Crystal & Space group & Functional & Remark & Energy of mixing from Zr2CoPd3Ge3 and Zr2CoNi3Ge3 in the Amm2 structure [meV/atom] \\
\hline
Zr2CoNi2PdGe3 & Amm2 & rSCAN & doubtful: it includes the strain energy of another functional's geometry & -9.151 \\